Formula & Symmetry & Theory & Result \\
\hline
orthorhombic MnPd8Sn2 & Immm & r²SCAN & magnitude of ms(Mn) with SOC 4.22 μB \\
NiNpF6 & Fm-3m & r2SCAN+U & magnitude of ms(Ni) with SOC 1.75 μB; magnitude of ms(Np) with SOC 2.48 μB; net spin moment μS from a spin-orbit calculation 4.87 μB per formula unit \\